Computed values

crystal	space group	system	method	remark	result
Dy2O2(O2)	P-3m1	(01-11) surface	r²SCAN	-	surface energy 0.42 J m-2
triclinic Li₄Ge(C₆H₄O₂N)(C₆H₄O₃N)₃·4H₂O	P1, no. 1	-	r2SCAN+D4	the magnetic order is undecided	net magnetization 0.03 μB per atom
rhombohedral Mg₃(BO₃)₂	R3̄, no. 148	-	HSE	-	calculated bandgap energy 7.21 eV
tetragonal Co₅AlTe₂	I4/mmm, no. 139	-	r²SCAN	-	ΔEf -0.05 eV per atom
trigonal Li₄Cd₂As₂S	P3̄m1, no. 164	-	HSE	-	calculated bandgap energy 1.62 eV
Hf₃SnC₂ MAX phase(0001) slab	-	-	r²SCAN	on the Hf side of (0001), next to Hf	activation barrier Ea for H₂O(ads) dissociation calculated with the r2SCAN functional 0.19 eV; r2SCAN transition-state energy for H₂O dissociation -0.64 eV; DFT-r2SCAN energy of side-by-side H₂O dissociation products -4.58 eV
Re5CN2	P-6m2	-	r²SCAN	-	volume 11.1 Å^3/atom
tetragonal HfZr₂Ge(101) slab	P4₂/n, no. 86	-	r²SCAN	-	surface energy 1.87 J m-2
monoclinic CaScHf₃N₅(100) slab	C2/m, no. 12	-	GGA-PBEsol	-	surface energy 1.06 J m-2
cubic NaAg₃O₄	Pm3̄n, no. 223	-	r²SCAN	-	ρ_calc 6.73 g/cc; formation energy ΔEcp relative to the most competing phases -29 meV/atom; cohesive energy (E_coh) 3.15 eV per atom; DOS at EF 0.37 per eV per atom
monoclinic CaScGaSiO₆(221̄) slab	P2₁/c, no. 14	-	r²SCAN	perhaps lowered by a distortion	surface energy 1.14 J m-2
tetragonal Ba₂Sr₂O(O₂)₃(110) slab	P4/mmm, no. 123	-	r2SCAN+rVV10	the crystal distorts in a learned potential	semilocal ionization energy 3.34 eV; semilocal EA 0.97 eV
orthorhombic LiBe₂BS₄	Pmn2₁, no. 31	-	HSE	-	ΔEf -1.02 eV per atom
ilmenite KSbO₃	-	-	derived from HSE06, and from the study of self-trapping (r2SCAN+rVV10, with the carrier's self-interaction removed)	-	calculated band gap minus the self-trapped hole level depth 1.95 eV
monoclinic P₂Se₃	P2₁/c, no. 14	-	HSE06+D3	-	volume 23.0 Å^3/atom
GeSe2	P42/nmc	-	the study of doping limits (r2SCAN+rVV10, against HSE06's band edges)	-	p-type doping limit above the VBM -0.67 eV